Within rev-vdW-DF2, the band of the Si-O stretch of OH bonded to Si (mixed with the motion of the slab's own bonds; 2 modes per cell) at the reacting site before the step O-H* + HfCl4 → O-HfCl3* + HCl on silylated α-cristobalite SiO2(101) (OSiMe3 coverage 2.4 nm⁻², OH coverage 2.4 nm⁻²) (1.6 nm² cell) (remark: one of several forms of this termination) is found to have a mean length of the bonds involved in the stretch of 1.636 Å.